1. the reaction N2H4* → 2 NH2* on Mo(110) precovered with 1.7 C6H6 per nm², 1.75 nm² cell: rev-vdW-DF2 (remark: this method missed its lab check on clean surfaces' barriers) activation energy from the adsorbed reactant 0.21 eV, transition-state energy relative to the separately adsorbed products 3.04 eV
2. adsorbed C₂H₆ → adsorbed C₂H₅ + adsorbed H on θ-CuAl₂(101) with Al/Cu termination: r2SCAN+rVV10//rev-vdW-DF2 (remark: the same calculation in rev-vdW-DF2 missed its lab check) activation energy from the adsorbed reactant 1.46 eV, energy of the activated complex relative to the reactant in the gas phase 1.26 eV
3. loss of one I atom from adsorbed CH₂CH₂I to the Pt(111) surface, leaving C₂H₄* and I*: RPBE//rev-vdW-DF2 activation energy from the adsorbed reactant 0.06 eV
4. the reaction Al(C2H5)3* → Al(C2H5)2* + C2H5* on Al/Rh-terminated RhAl(110) precovered with 15.8 Al per nm², 1.01 nm² cell: rev-vdW-DF2 (remark: this method missed its lab check on clean surfaces' barriers; the surface itself rearranges) activation energy from the adsorbed reactant 0.01 eV, energy of the activated complex relative to the reactant in the gas phase -1.37 eV, change in transition-state energy from the clean surface, with both energies relative to the gas 0.13 eV